Computed values

We ran r2SCAN meta-GGA on Ta at the Σ5 (210)[001] symmetric tilt grain boundary in fcc Rh (most stable site, one solute atom per 0.81 nm²) and found that its shortest Ta-Rh distance from the solute is 2.60 Å, its Bader charge of the Ta solute is 1.62 e and its Voronoi volume of the Ta solute is 14.0 Å³.